Calculated properties

the gas-phase reaction MoOCl3 → MoCl3 + O; optB88-vdW//PBE0-D3(BJ) (remark: not checked against measurements); Δ_rH(298 K): 657.5 kJ/mol
the gas-phase reaction Al(N(CH3)2)2(dmap) → Al(CH3NCH2CH(CH3)O)(N(CH3)2)2 + CH3, dmap: 1-dimethylamino-2-propoxide; ωB97M-V//PBE0-D3(BJ) (remark: not checked against measurements); Δ_rH(298 K): 329.1 kJ/mol
gas-phase reaction CH2CCCCH2 → CH2CCCCH + H; r²SCAN+rVV10//PBE0-D3(BJ); Δ_rH(298 K): 331.8 kJ/mol
the gas-phase reaction CH3C(NH)NH2 → NH2CNH + CH3; r²SCAN-D4//PBE0-D3(BJ) (remark: not checked against measurements); Δ_rH(298 K): 345.2 kJ/mol
gas-phase reaction TaH5 + NH3 → TaH4(NH2) + H2; CCSD(T)//PBE0-D3(BJ) (remark: not checked against measurements); ΔH_rxn at 298 K: -150.3 kJ/mol
the gas-phase reaction BH2Br → BH + HBr; ωB97M-V//PBE0-D3(BJ) (remark: not checked against measurements); Δ_rH(298 K): 428.5 kJ/mol
abstraction reaction ZnCl2 + H → ZnCl + HCl in the gas phase; PBE0-D3(BJ)//ωB97X-D3(BJ); Δ_rH(298 K): -4.1 kJ/mol
gas-phase reaction Hf(iPr)(OMe)3 → HfH(OMe)3 + propene; r²SCAN-D4//PBE0-D3(BJ) (remark: not checked against measurements); ΔH_rxn at 298 K: 104.9 kJ/mol